Computed values

Crystal & Space group & Case & Method & Remark & Result \\
\hline
Y₃Ni₈Ga & Cm & neutral Ga on the Y site (Ga_{Y}) (next to 1 Ga, 12 Ni and 3 Y), 36-atom cell & r²SCAN & - & density of electronic states g(E) within roughly 0.4 eV on either side of the Fermi level 0.762 states/eV per atom \\
Ba₂Al(010) slab & C2/m & 6.8 Å film & r²SCAN & - & E_surf 0.38 J/m² \\
Ce₄N₂Se₃(010) slab & C2/c & 9.9 Å film & PBEsol & - & magnetic moment 0.40 μ_B/atom \\
Ti₂NbPd & P4/mmm & neutral Nb on the Ti site (Nb_{Ti}), 32-atom cell, from the pure elements & HSE06 & doubtful: it includes the strain energy of another functional's geometry & defect formation enthalpy ΔHf 0.27 eV \\
ThPb₃ & - & (111)-oriented slab, about 11 Å thick, with Bi for the outermost Pb & optB86b-vdW & - & workfunction 4.10 eV \\
SrZnO2 & Pnma & (010) surface, 8.3 Å film & PBEsol & - & electron affinity 2.65 eV \\
AgHg2InS4 & I-42m & - & HSE06 & - & calculated bandgap 0.90 eV \\
LiYCu₂P₂ & - & (10-10)-oriented slab, about 14 Å thick & rMS-RPBEl & - & workfunction 4.39 eV \\